Simulation summary

| formula | space group | case | experimental value | method | room-temperature resistivity [micro-ohm cm] |
|---|---|---|---|---|---|
| Zr4CSb2P | P-3m1 | - | - | DFT-PBEsol | 49.1 |
| NiHfTi2 | P4/mmm | - | - | DFT (r2SCAN) | 60.5 |
| AlGa2Ni3 | P4/mmm | - | - | DFT-PBEsol | 9.3 |
| NiMgGe | P4/nmm | - | - | DFT-PBEsol | 15.5 |
| Al4CuSi | I41/amd | - | - | DFT-PBEsol | 12.4 |
| CuCaO2 | P4/mmm | +1.6% biaxial strain in the (110) plane | - | DFT-PBEsol | 7.1 |
| ZnRh2Nb | I4/mmm | - | - | DFT-PBEsol | 13.1 |
| TaNiCu | P-6m2 | - | - | DFT (r2SCAN) | 27.7 |
| SnCu6Sb | Fm-3m | - | - | DFT-PBEsol | 7.2 |
| AlMo4 | I4/m | - | - | DFT (r2SCAN) | 29.0 |
| ZrCu4Al | F-43m | - | - | DFT-PBEsol | 36.5 |
| ordered Mg3In0.5Al0.5 | P4/mmm | - | - | DFT (r2SCAN) | 6.3 |
| VTaN2 | P321 | - | - | DFT-PBEsol | 23.2 |
| Nb5TaC3 | R3 | - | - | DFT (r2SCAN) | 21.2 |
| MoVSi2 | Pmm2 | on the lattice of TiMoSi2 | - | DFT-PBEsol | 20.9 |
| half-Heusler MgAuSn | F-43m | - | - | DFT (r2SCAN) | 7.5 |
| ZnCaSi | C2/m | - | - | DFT-PBEsol | 37.7 |
| hcp hafnium | - | - | resistivity = 30 μΩ cm (hcp, 273 K) | DFT (r2SCAN) | 27.2 |
| AlGaZr | P4/nmm | - | - | DFT-PBEsol | 24.8 |
| Al3Ir2Lu | P6/mmm | - | - | DFT-PBEsol | 19.0 |
| InPt2Y2 | Immm | - | - | DFT-PBEsol | 30.9 |
| Nb2Mo2CN3 | Pm | - | - | DFT (r2SCAN) | 20.1 |
| IrBaAs2 | R-3m | - | - | DFT-PBEsol | 31.7 |
| Mo4ZnGaC2 | P-6m2 | - | - | DFT-PBEsol | 24.4 |
| Ta2WSi6 | C222 | - | - | DFT (r2SCAN) | 42.9 |
| ordered Mg0.5Zn0.5Pd | P4/mmm | - | - | DFT-PBEsol | 3.9 |
| Au3Pt | Pmmm | - | - | DFT (r2SCAN) | 3.3 |
| ZrV4Mo3 | P4/mmm | - | - | DFT-PBEsol | 26.1 |
| rock-salt hafnium nitride | - | - | resistivity = 33 μΩ cm (fcc) | DFT (r2SCAN) | 15.6 |
| NbTiC | I41md | - | - | DFT (r2SCAN) | 36.2 |
| NiCaPN | P4/nmm | - | - | DFT-PBEsol | 28.3 |
| NiSr2Ge | R3m | - | - | DFT-PBEsol | 52.7 |